{"formula": "tetragonal Ca3Pt4Ga4", "sg": "I-42m", "case": "Hg_Ga, substitution level 1/12", "xc": "DFT-r2SCAN", "a-axis lattice constant [Å]": 7.735, "lattice constant c [Å]": 7.738, "mean dopant-site bond length (CN = 4) [Å]": 2.752, "per-atom volume change ΔV/V0 [%]": 1.359}